Simulation summary

* Na4C4P3N [Fmm2, #42]: DFT-r2SCAN (remark: doubtful: the cell and its end members may not have kept one structure) formation energy referenced to the Pmmn phases of NaCN and NaCP 48.32 meV per atom